DFT results

[r2SCAN] Ir2Co in I4/mmm, (110) surface, 9.4 Å film: magnetic moment = 0.78 Bohr magnetons per atom
[PBEsol] PrGeSi in Imma, (110) surface, 4.3 Å film (remark: doubtful: the cells may differ in a second way, such as a distortion that only some of them made, so their differences needn't come from the stated change): magnetic moment = 0.25 Bohr magnetons per atom
[HISS] AgMnSnTe3 (001) surface in P2_1/m, 9.3 Å film: magnetic moment = 0.67 Bohr magnetons per atom
[r2SCAN] FeNiPd in I4mm: magnetic moment = 1.35 Bohr magnetons per atom
[r2SCAN+rVV10] CaCu3SiGe3O12 in R-3: magnetic moment = 0.15 Bohr magnetons per atom
[PBEsol+D4] PSU (100) surface in P4/nmm, 7.4 Å film: magnetic moment = 0.61 Bohr magnetons per atom
[HSE06+D3(BJ)] HfSe8Ti2V in P2/m: magnetic moment = 0.12 Bohr magnetons per atom
[r2SCAN] Al5CoPd4 (101) surface in P4/mmm, 11.6 Å film: magnetic moment = 0.07 Bohr magnetons per atom
[PBEsol] Co3In2O8 (110) surface in C2/m, 9.9 Å film: magnetic moment = 0.23 Bohr magnetons per atom
[vdW-DF-cx] CoPt2Ni in R-3m, (11-20) surface, 4.0 Å film: magnetic moment = 0.96 Bohr magnetons per atom
[LDA] Mn3Co in I4/mmm: magnetic moment = 0.00 Bohr magnetons per atom
[HSE06] Co4Cu, thin (110)-oriented layer, about 12 Å thick ({210} on the underlying cubic axes): magnetic moment = 1.59 Bohr magnetons per atom
[optPBE-vdW] Br6CrMgRb (11-20) surface in P312, 13.3 Å film: magnetic moment = 0.33 Bohr magnetons per atom
[r2SCAN] FeO3Tl in R-3 (remark: not the ground state): magnetic moment = 0.57 Bohr magnetons per atom
[HSE06] MnPtCu2 in I4/mmm, (100) surface, 7.4 Å film: magnetic moment = 1.18 Bohr magnetons per atom
[r2SCAN] Cr6PtRh5 (001) surface in Immm, 16.7 Å film: magnetic moment = 1.35 Bohr magnetons per atom